DFT results

| Crystal | System | Functional | Remark | Shortest bond from adsorbate Cl to surface Ti [Å] | Shortest bond from adsorbate F to surface Ti [Å] | Shortest bond from adsorbate F to surface H [Å] | Shortest hydrogen bond (O-H···F, from the surface's H to the acceptor) [Å] |
|---|---|---|---|---|---|---|---|
| ClF3 on TiN(111) with θ(O) = 1 ML in the next N lattice positions and θ(H) = 1/3 ML on top of the O | coverage 1.08 per nm², reacted: split into Cl (on Ti), 2 × F (on Ti) and HF (with H from the surface, unbound), 3 Cl-F bonds opened | r2SCAN+rVV10 | an idealized termination | 2.24 | 1.78 | 0.93 | 1.80 |